According to PBEsol, a two-dimensional (2D) nanosheet of C₂CoN₂S₂ has an E_vac − EF of 4.80 eV.

According to PBE, a two-dimensional (2D) nanosheet of AsIIr (isotropic in-plane strain of -1.5%) (remark: doubtful) has an E_vac − EF of 4.36 eV.

At the PBEsol level, a two-dimensional (2D) nanosheet of NiS₄Ta₂ (keeping the LiTa₂S₄ lattice) shows an E_vac − EF of 5.62 eV.

At the PBEsol level, a two-dimensional (2D) nanosheet of SSeTi (uniaxial strain of -1.5% in the sheet plane, transverse to the shortest primitive vector) (remark: doubtful) shows an E_vac − EF of 5.42 eV.

At the PBE level, a two-dimensional (2D) nanosheet of Te₂W shows an E_vac − EF of 4.43 eV.

At the r2SCAN level, a two-dimensional (2D) nanosheet of Se₄SnTa (isotropic in-plane strain of +4.8%) shows an E_vac − EF of 5.49 eV.

According to PBE, a two-dimensional (2D) nanosheet of Br₂Fe (isotropic in-plane strain of +1%) has an E_vac − EF of 5.17 eV.

According to PBE, a two-dimensional (2D) nanosheet of AsIPdPt (isotropic in-plane strain of +2%) (remark: doubtful) has an E_vac − EF of 4.85 eV.